Calculated properties

Formula	System	Theory	Remark	Energy to desorb the etch product [eV]
(101) ZnF2 surface	reaction Zn(acac)* + F* → Zn vacancy + ZnF(acac)(g) at a top Zn atom (originally bonded to 5 F), 1.32 nm² cell	ωB97M-V//r2SCAN+rVV10	not checked against measurements	3.53
GaF3(01-12) with a single GaF3 unit added	reaction Ga(PMe3)2* + 3 F* → GaF3(PMe3)2(g) at the added Ga atom (originally bonded to 6 F), 2.01 nm² cell	ωB97M-V//r2SCAN+rVV10	not checked against measurements; a state may be metastable	3.85